DFT results

1. MgCdGe$_2$As$_4$(100) surface [I$\bar{4}$, tetragonal]: the study of adsorption in BEEF-vdW (on RPBE's structures) Bayesian error estimate for the OH adsorption energy (BEEF-vdW) 0.25 eV, Bayesian error estimate for the OOH adsorption energy (BEEF-vdW) 0.36 eV, BEEF-vdW ensemble uncertainty in the adsorption energy difference between OH and OOH 0.18 eV
2. BaAu$_2$Zn$_3$(001) surface [C2/m, monoclinic]: the study of adsorption in BEEF-vdW (on RPBE's structures) Bayesian error estimate for the OH adsorption energy (BEEF-vdW) 0.34 eV, BEEF-vdW ensemble spread of the Cl* binding energy 0.28 eV, standard deviation of E$_{ads}$(Cl) − E$_{ads}$(OH) over the BEEF-vdW ensemble 0.10 eV
3. HoAu$_2$Zn$_9$(210) surface [I4$_1$/amd, tetragonal]: the study of adsorption in BEEF-vdW (on RPBE's structures) Bayesian error estimate for the OH adsorption energy (BEEF-vdW) 0.23 eV, BEEF-vdW ensemble spread of the Cl* binding energy 0.19 eV, standard deviation of E$_{ads}$(Cl) − E$_{ads}$(OH) over the BEEF-vdW ensemble 0.07 eV
4. Mg$_6$PdIn$_3$(31$\bar{1}$) surface [P2$_1$/m, monoclinic]: the study of adsorption in BEEF-vdW (on RPBE's structures) Bayesian error estimate for the OH adsorption energy (BEEF-vdW) 0.38 eV, BEEF-vdW ensemble spread of the Cl* binding energy 0.29 eV, standard deviation of E$_{ads}$(Cl) − E$_{ads}$(OH) over the BEEF-vdW ensemble 0.14 eV